{"compound": "a-SiO2 with a surface OH coverage of 4.1 per nm²", "system": "reaction O-H* + MoCl5 → O-MoCl4* + HCl at a full inhibitor layer of (dimethylamino)trimethylsilane (bound by SiMe3(NMe2) + H* → SiC3H9* + C2H7N; 2.8 per nm²), less one molecule per cell,, surface cell area 1.45 nm²", "method": "rev-vdW-DF2//r²SCAN+rVV10", "remark": "not checked against measurements; one patch of a glass that a learned potential made; the slab has a lower form", "ΔETS (vs. separated reactants) [eV]": 0.41, "surface reaction barrier starting from the adsorbed state [eV]": 0.98, "increase in TS energy caused by the inhibitor, relative to the uninhibited surface, each at its best site [eV]": 0.72, "reaction energy from the separated reactants to the separated products [eV]": 0.32}